First-principles data

GGA-PBE run on MgAl2O4 spinel [Fd-3m] finished: enthalpy of formation = -2.95 eV atom⁻¹ [expt.: formation enthalpy -2299.1 kJ/mol, or -3.4041 eV/atom (spinel, 298.15 K, about 15% inversion)]
r²SCAN run on tetragonal NaCdSb [P4/nmm] finished: calculated minimum direct band gap = 0.47 eV
HSEsol run on hexagonal Na3As [P63/mmc] finished: enthalpy of formation = -0.48 eV atom⁻¹ [expt.: formation enthalpy -217.7 kJ/mol]
r²SCAN run on hexagonal BaGaGe [P63/mmc] finished: total magnetic moment per atom = 0.00 μ_B/atom
r²SCAN run on monoclinic KPtO2 [P2/m] finished: atomic volume = 14.3 Å^3/atom
r²SCAN run on TiAuGa [P63/mmc] finished: total magnetic moment per atom = 0.00 μ_B/atom
r²SCAN run on CsPd3Bi5 [P6mm] finished: atomic volume = 31.5 Å^3/atom
r²SCAN run on orthorhombic Ti2MnSi2 [Immm] finished: site magnetic moment (max.) = 2.88 μ_B, spontaneous magnetization = 0.00 T, magnitude of the spin polarization at the Fermi level = 0.0 %, energy gain of the FM state over the most stable alternative spin configuration = -175 meV per magnetic atom
r²SCAN run on rhombohedral Na8Zn2Tl3In3 [R3m] finished: enthalpy of formation = -0.15 eV atom⁻¹
r²SCAN run on tetragonal Sn [I4/mmm] finished: enthalpy of formation = 0.08 eV atom⁻¹ [expt.: Sn (gray, Fd-3m): formation enthalpy -2.1 kJ/mol (298 K, relative to white Sn)]
r²SCAN run on GdGaO3 [Pnma] finished: calculated band gap = 4.65 eV
r²SCAN run on tetragonal Cu2ZnTiS4 [I-4] finished: volumetric mass density = 4.06 g cm⁻³, decomposition energy ΔEd (compound minus competing phases) = 32 meV per atom, cohesive energy per atom = 4.12 eV atom⁻¹
r²SCAN run on elpasolite Cs2LiYCl6 [Fm-3m] finished: total magnetic moment per atom = 0.00 μ_B/atom
r²SCAN run on tetragonal MnPdO4 [I41md] finished: site magnetic moment (max.) = 2.38 μ_B, spontaneous magnetization = 0.00 T, energy gain of the FM state over the most stable alternative spin configuration = -36 meV per magnetic atom
r²SCAN+U run on triclinic MnMo2O8 [P-1] finished: enthalpy of formation = -1.80 eV atom⁻¹
GGA-PBE run on cubic HfPt6Sn [Fm-3m] finished: total magnetic moment per atom = 0.00 μ_B/atom
r²SCAN run on orthorhombic TiCoBe4 [Cmmm], without spin polarization finished: atomic volume = 9.7 Å^3/atom
PBEsol+DMFT at 600 K with a fixed double counting, paramagnetic run on orthorhombic La2Co3 [Cmce], double counting: fixed, kelvin: 600 finished: band gap of the paramagnetic state from DMFT = 0.0 eV, ratio of the DMFT effective mass to the band mass = 2.1, DMFT electronic specific heat coefficient per formula unit = 60.8 mJ/(mol K²), maximum single-axis long-lived local moment of the paramagnetic phase from DMFT = 0.6 μ_B, max. local √⟨m_z²⟩ (DMFT) = 1.57 μ_B
PBE0 run on trigonal NaLiGeF6 [P312] finished: calculated minimum direct band gap = 9.76 eV, volumetric mass density = 3.26 g cm⁻³, decomposition energy ΔEd (compound minus competing phases) = -4 meV per atom
r²SCAN run on cubic FeMoO4 [F-43m] finished: total magnetic moment per atom = 0.67 μ_B/atom
r²SCAN run on Li2BeF4 [R-3] finished: total magnetic moment per atom = 0.00 μ_B/atom
r²SCAN+rVV10 run on orthorhombic AuInSe2 [Pccm] finished: total magnetic moment per atom = 0.00 μ_B/atom
r²SCAN+rVV10 run on hexagonal PaTcP [P63/mmc] finished: total magnetic moment per atom = 0.00 μ_B/atom
r²SCAN run on K4Au5Sn [Cm], no spin finished: enthalpy of formation = -0.35 eV atom⁻¹
HSE run on tetragonal Ca2PtH4 [I4/mmm] finished: calculated band gap = 0.33 eV
r²SCAN+U run on Cr2NCl3 [P21/m] finished: site magnetic moment (max.) = 2.51 μ_B, spontaneous magnetization = 0.00 T, energy gain of the FM state over the most stable alternative spin configuration = -125 meV per magnetic atom
HSE run on trigonal LaHfSbO6 [P312] finished: total magnetic moment per atom = 0.00 μ_B/atom
GGA-PBE run on orthorhombic Ta3W3B2P4 [Amm2], without spin polarization finished: calculated band gap = 0.00 eV
r²SCAN+rVV10 run on BiScSe3 [Pnma] finished: bulk modulus B = 40 GPa
HSEsol run on hexagonal SrThTe2 [P63/mmc] finished: volumetric mass density = 7.37 g cm⁻³, decomposition energy ΔEd (compound minus competing phases) = 99 meV per atom
r²SCAN run on hexagonal CaAuBi [P63mc] finished: enthalpy of formation = -0.77 eV atom⁻¹
r²SCAN run on rhombohedral LuY4Ag2Au3 [R-3m] finished: total magnetic moment per atom = 0.00 μ_B/atom